Simulation summary

| compound | symmetry | system | functional | workfunction [eV] |
|---|---|---|---|---|
| intermetallic Co6RhPt(110) slab | Fm-3m, #225 | - | r²SCAN | 4.62 |
| intermetallic Mn2ZnSn(001) slab | Cmcm, #63 | - | r2SCAN+rVV10 | 4.10 |
| iron palladium boride (Fe2Pd6B) | Fm-3m, #225 | (111) surface | r²SCAN | 4.83 |
| LiV7As8 | C2/m | (110) surface | r²SCAN | 4.15 |